compound & system & method & remark & N$_{s}$↑ − N$_{s}$↓ in the atom's PAW sphere [electrons] \\
\hline
InGaZnO$_{4}$ in the amorphous state & H atom (neighbours Zn at 1.70 Å (which has 3 O), Zn at 1.73 Å (3 O); nearest O at 2.63 and 2.65 Å) with the most spin in its sphere at interstitial H (charge 0; as H on metal; nearest metals Zn at 1.7 Å, Zn at 1.7 Å, Ga at 3.1 Å, Ga at 3.2 Å and Zn at 3.4 Å) & LAK on r2SCAN geometries & a learned potential made the glass; the structure isn't a minimum in HSE06; this form is never the stable one in HSE06 & 0.099 \\